S substituting for Ru at the coincidence interface of RuAl(110) with Si-terminated 3C-SiC(111), 1.64 nm² of interface per solute atom, surface cell ratio 13:20, relative rotation 16.1°, residual SiC strain 0.8% / -1.3% by r2SCAN (remark: not checked against measurements; an idealized interface, with no sites tried inside the SiC; the host has moments that may be an artifact) → segregation energy from a substitutional site in bulk RuAl (negative if bound) (most stable site) -1.41 eV
a free-standing (101) film of 6 cation layers cut from rutile (P42/mnm) TiO2, 2×1 cell, with 5 H2O taken up on each face per 50 Å² cell by LDA on r2SCAN+rVV10 geometries (remark: the same calculation in r2SCAN+rVV10 missed its lab check) → surface energy (mean of both faces, relative to the crystal and free H2O at 0 K) -1.05 J/m2, energy change from the bare film (per H2O taken up, negative if favorable) -1.509 eV
zinc-blende GaAs (F-43m), Fe on Ga's site, neutral, 5 unpaired electrons by r2SCAN + T-matrix and Boltzmann transport (remark: this method missed its lab check; leaves out scattering by the defect's spin or reorientation; the change in the bonds probably reaches beyond the atoms calculated) → threshold defect concentration (lowering the lattice thermal conductivity at 300 K by 10%) 5.8e+19 cm⁻³, threshold defect concentration (lowering the lattice thermal conductivity at 300 K by 50%) 8.1e+20 cm⁻³
surface reaction Ta(CH₃O)N(ads) → Ta(CH₃O)(ads) + N(ads) on ε-TaN(101̄1) with N termination by r2SCAN+rVV10//rev-vdW-DF2 (remark: this method puts whole depositions too far uphill) → reaction energy (each species adsorbed separately) 0.97 eV
clean TiN(100) surface, reaction [CH3O]* + Mo(NtBu)2(NMe2)2 → NMe2* + [CH3O]Mo(NtBu)2(NMe2) (Mo(NtBu)2(NMe2)2 = bis(tert-butylimido)bis(dimethylamido)molybdenum) at a full inhibitor layer of trimethoxy(propyl)silane (bound by Si(nPr)(OMe)3 → SiC5H13O2* + CH3O*; 1.7 per nm²), less one molecule per cell,, A = 1.78 nm², P = 10 Pa by transition-state theory on r2SCAN+rVV10 (remark: not checked against measurements; from a constrained structure, not a true saddle; in the adsorbed product the ligand only bridges to the surface; the constraint may raise the top; the products lie above the transition state; with estimated vibrations) → log10 of the reverse rate constant in s⁻¹ (250 °C) 8.0
3C-SiC (F4̄3m, #216), O_C, 3C polytype, charge +1, spin 1/2, about Td symmetry, nucleus: C with 4 Si at 1.88 to 1.89 Å, 3.59 Å from the atom with the most spin, mean of 6 alike by HSE06 (remark: the cell is far too small for this state) → isotropic ¹³C hyperfine coupling a 17.5 MHz, axial ¹³C hyperfine coupling b (A∥ = a + 2b) -0.03 MHz, net spin on the atom (in its Voronoi cell) 0.003 electrons, net s spin on the atom (in its PAW sphere) 0.002 electrons
the gas-phase protolysis Ir(EtCp)(cod) + HCOOH → Ir(HCOO)(cod) + EtCpH, EtCpH: 1-ethylcyclopentadiene, cod: 1,5-cyclooctadiene by ωB97M-V//ωB97X-D3(BJ) → Eckart tunneling factor at the highest transition state (100 °C) 3.5, Eckart tunneling factor at the highest transition state (200 °C) 2.3, Eckart tunneling factor at the highest transition state (300 °C) 1.8, Eckart tunneling factor at the highest transition state (400 °C) 1.5
hydroxylated monoclinic HfO2(-111), with 2.3 terminal OH and 2.3 bridging OH per nm², O atom (bonded to H and O; donating an H bond to O) of intact adsorbed H2O2, coverage 0.76 per nm² by r2SCAN ΔSCF on r2SCAN+rVV10 geometries (remark: its lab check passed, but had no case like this; less sure, as electrons probably drifted into a level that the hole pulls down) → core-level O 1s binding energy (from the vacuum level of the adsorbate-free surface, calibrated to one measured line) 538.46 eV, core-level O 1s binding-energy shift (relative to the substrate's own line) 3.25 eV, final-state (screening) part of the O 1s shift (relative to the substrate's own line) 1.40 eV
antiparallel bilayer ZrSe₂ with AbC AcB stacking, biaxially strained by +4%, stacking written from the bottom layer up, anion sites capitalized by rev-vdW-DF2 with spin-orbit coupling (remark: not checked against measurements) → mean electrostatic potential at the upper layer's atoms minus the lower's 38.6 mV
Mo (Im3̄m, #229), Clᵢ migration by PBEsol on rescaled r2SCAN geometries (remark: not checked against measurements) → migration barrier for diffusion in three dimensions (without zero-point energy) 0.12 eV, migration barrier for diffusion in three dimensions (with zero-point energy from r2SCAN) 0.10 eV
sinoite (Si₂ON₂), Crᵢ by r2SCAN with HSE06 band edges (remark: a lower state may be missing; an unsure finite-size correction; such peaks were too low in GaN) → emission peak if radiative (electron capture at charge +2) 2.99 eV
gas-phase reaction SiH3(NiPr2) → SiH3(NHiPr) + propene by PBE0-D3(BJ) (remark: not checked against measurements) → reaction enthalpy at 298 K 71.2 kJ/mol, reaction entropy at 298 K and 1 bar 190 J/(mol K)
SiF₂(CH₃)₂/W(110) by RPBE//rev-vdW-DF2 (remark: the same calculation in rev-vdW-DF2 missed its lab check) → adsorption energy (negative if bound) 0.24 eV, formation energy (against CH4(g), SiH4(g), HF(g) and H2(g)) -1.63 eV
oxygen vacancy in a TaN(001)/m-HfO₂(001)/TaN(001) electrode stack, distance to the outermost electrode plane 8.9 Å, interface 2, in HfO₂ (monoclinic), coordination 3 Hf, sheet density 7.5×10¹³ cm⁻² by r2SCAN (remark: one site in one model; not checked against measurements) → formation energy at the electrode's Fermi level (against O2 molecules) 6.76 eV, scavenging energy to move this site's O into the electrode (negative if favourable) (between the electrode's inner atoms) 4.46 eV, scavenging energy to move this site's O into the electrode (negative if favourable) (in a vacancy of N that the electrode already has) 4.05 eV, energy to move this site's O to the nearer interface (negative if favourable) 0.78 eV
electron-attachment-induced cleavage of vapor-phase RuOCl₄ into neutral RuOCl₃ and the atomic chlorine anion by CCSD(T)//ωB97X-D3(BJ) (remark: not checked against measurements; some of this molecule's thresholds have a large triples correction) → thermochemical threshold energy at 0 K -1.89 eV
interstitial P in the subsurface of Al/Sc-terminated Al₃Sc(111), P coverage of 1.1 atoms/nm², most favorable site 2.15 to 4.3 Å beneath the surface by r2SCAN+rVV10 on rescaled rev-vdW-DF2 geometries (remark: the same calculation in rev-vdW-DF2 missed its lab check on pure metals; a host atom moved far off its site; metastable, as a structure with a displaced host atom lies over 1 eV lower) → absorption energy (P taken from gaseous PH3 minus 3/2 H2, negative if exothermic) 1.14 eV, energy relative to P on the surface 2.62 eV
dissociation of adsorbed AlBr₂I into AlBrI* and Br* on Al-terminated Al₃Ta(110) by r2SCAN+rVV10//rev-vdW-DF2 (remark: this method puts whole depositions too far uphill) → reaction energy (each species adsorbed separately) 0.39 eV
pristine Pt(111), reaction Mo(NtBu)2(NMe2)2 → Mo(NtBu)2(NMe2)* + NMe2* (Mo(NtBu)2(NMe2)2 = bis(tert-butylimido)bis(dimethylamido)molybdenum), 1.07 nm² periodic slab model by optB88-vdW//r2SCAN+rVV10 (remark: not checked against measurements; its electronic state is in doubt) → reaction energy (from the separated reactants to the adsorbed products, with the surface annealed) -3.28 eV
amorphous In-Zn oxide (In:Zn = 1:3), O atom (neighbours Zn at 1.95 Å (which has 3 O), Zn at 1.98 Å (4 O), In at 2.09 Å (5 O), In at 2.13 Å (6 O); 2.78 Å from the defect) at an O vacancy (charge 0; the missing O was bonded to 2 In and 2 Zn; nearest metals Zn at 1.6 Å, In at 2.0 Å, Zn at 2.2 Å, In at 2.6 Å and Zn at 2.7 Å), 1 eV broadening, energy scale calibrated to ZnO's measured peak by r2SCAN with half a core hole (remark: not checked against measurements; a learned potential made the glass; it may ionize in a larger cell) → peak cross-section of the O K-edge absorption (1st of 2 peaks) 0.76 Mb, peak cross-section of the O K-edge absorption (2nd of 2 peaks) 1.15 Mb
abstraction WF₅(g) + H(g) → WF₄(g) + HF(g) by PBE0-D3(BJ)//ωB97X-D3(BJ) (remark: the same calculation in ωB97M-V missed its lab check on activation energies; spin-contaminated; strong spin-orbit coupling is left out) → activation enthalpy at 298 K (from separated reactants, singlet path) 51.3 kJ/mol
β-Si₃N₄, C_Si, charge -3, spin 1/2, about C1 symmetry, nucleus: Si with 4 N at 1.71 to 1.74 Å, 2.53 Å from the atom with the most spin by HSE06 (remark: this charge is never the stable one; the isotropic part lacks core polarization) → principal ²⁹Si hyperfine value (smallest in size) -56.0 MHz, principal ²⁹Si hyperfine value (middle in size) -56.1 MHz, principal ²⁹Si hyperfine value (largest in size) -67.0 MHz
zinc-blende GeSi (F-43m), Hf on Si's site, ordered model, neutral, 1e20 defects/cm³ by HSE06 (partly with r2SCAN force constants) + T-matrix and Boltzmann transport (remark: the same calculation in r2SCAN missed its lab check; from a small supercell, whose images affect the defect strongly; the real, disordered material conducts heat much less well) → lattice thermal conductivity at 300 K (free paths limited by boundaries to 20 nm) 7.11 W/(m K), lattice thermal conductivity at 300 K (free paths limited by boundaries to 100 nm) 12.8 W/(m K), lattice thermal conductivity at 300 K (free paths limited by boundaries to 1000 nm) 18.8 W/(m K)
bare Ru(0001), reaction Ru(EtCp)2 → C14H17Ru* + H* (by C-H scission; Ru(EtCp)2 = bis(ethylcyclopentadienyl)ruthenium) at a full inhibitor layer of diethyl disulfide (bound by Et2S2 → 2 C2H5S*; 2.5 per nm²), less one molecule per cell,, 1.57 nm² cell, gas at 10 Pa by transition-state theory on r2SCAN+rVV10 (remark: not checked against measurements; with estimated vibrations) → Arrhenius activation energy of the reaction from the adsorbed state (250 °C) 0.21 eV, log10 of the prefactor of the reaction from the adsorbed state in s⁻¹ (250 °C) 12.8, log10 of the rate constant of the reaction from the adsorbed state in s⁻¹ (250 °C) 10.8, log10 of the reverse rate constant in s⁻¹ (250 °C) 4.7, log10 of the reaction probability per collision (250 °C) 0.0
a-Al₂O₃ (7.2 OH/nm²), W(CO)6 adsorbed, 1.11 nm² periodic slab model by transition-state theory on ωB97M-V//r2SCAN+rVV10 (remark: not checked against measurements; includes a surface proton's move; one patch of a glass that a learned potential made; the slab has a lower form) → Arrhenius activation energy of molecular desorption (250 °C) 0.74 eV, log10 of the rate constant of molecular desorption in s⁻¹ (150 °C) 8.4, log10 of the rate constant of molecular desorption in s⁻¹ (250 °C) 10.2, log10 of the rate constant of molecular desorption in s⁻¹ (350 °C) 11.3, log10 of the rate constant of molecular desorption in s⁻¹ (450 °C) 12.1
amorphous Ga2O3, O atom (bonded to 3 Ga; 2.65 Å from the defect) (the higher in coupling of 2 such) at interstitial H (charge -1; as H on metal; nearest metals Ga at 1.6 Å, Ga at 2.8 Å, Ga at 2.9 Å, Ga at 3.0 Å and Ga at 3.2 Å) by r2SCAN (remark: such values missed their lab check; a learned potential made the glass; usually not the lowest form at this charge) → quadrupole coupling C_Q of ¹⁷O 6.34 MHz, field-gradient asymmetry η 0.18
hexagonal 2H-MoSe₂ (P63/mmc) with Mo sites 4.17% occupied by Ta (6.7×10²⁰ dopants/cm³), layered bulk, neutral dopants in a periodic supercell, undoped r2SCAN+rVV10 lattice parameters, without SOC by r2SCAN on r2SCAN+rVV10 geometries (remark: the same calculation in HSE06 missed its lab check; the sampled k-points may miss some valleys) → optical effective mass of the holes 1.08 m_e, unscreened plasma energy 0.928 eV
single gas-phase pair of neutral Zn and Sr atoms, lowest-lying state found, central collision (b = 0), energy in the centre-of-mass frame by scalar-relativistic ωB97M-V (remark: not checked against measurements) → distance of closest approach (at 1 eV) 2.668 Å, distance of closest approach (at 3 eV) 2.237 Å, distance of closest approach (at 10 eV) 1.730 Å, distance of closest approach (at 30 eV) 1.373 Å, distance of closest approach (at 100 eV) 1.060 Å, distance of closest approach (at 300 eV) 0.818 Å
the gas-phase dissociative electron attachment e⁻ + CF → C + F⁻ by ωB97M-V//ωB97X-D3(BJ) (remark: not checked against measurements) → thermochemical threshold energy at 0 K 2.40 eV
interstitial molecular O₂ in amorphous gallium zinc oxide (Ga:Zn = 1:5), void-edge site that at charge 0 holds triplet O₂ bound end-on to Zn, O–Zn = 2.49 Å, distal O not bonded to a metal by HSE06 (relaxed in HSE06) (remark: a learned potential made the glass; not checked against measurements, and a related check on crystals missed; one site in one model) → effective correlation energy U 0.08 eV
bixbyite In₂O₃ (Ia3̄, #206), P_In, In position of site symmetry C2, defect charge +2 by HSE06 → distance from P to O (the 2 nearest O) 1.55 Å, stretching force constant between P and O (the 2 nearest O) 27.9 eV/Å², distance from P to O (the 3rd to 4th nearest O) 1.58 Å, stretching force constant between P and O (the 3rd to 4th nearest O) 21.6 eV/Å², distance from P to O (the 5th to 6th nearest O) 2.85 Å, stretching force constant between P and O (the 5th to 6th nearest O) -1.9 eV/Å²
dissociation step SiCl₂CH₃(a) → CH₃(a) + SiCl₂(a) on the Si-terminated C49-TiSi₂(021) slab (bulk cell with a < c < b) by rev-vdW-DF2 (remark: not checked against measurements) → reaction energy (each species adsorbed separately) -0.24 eV
low-density a-InGaZnO₄ model with ρ = 5.24 g·cm⁻³, O atom (bonded to 1 In, 2 Ga and 1 Zn; 3.46 Å from the defect) at interstitial H (charge -1; as H on metal; nearest metals Ga at 1.6 Å, Zn at 1.7 Å, In at 3.3 Å, Ga at 3.4 Å and In at 3.4 Å) by HSE06 on r2SCAN geometries (remark: such values missed their lab check; a learned potential made the glass; usually not the lowest form at this charge) → quadrupole coupling C_Q of ¹⁷O -2.91 MHz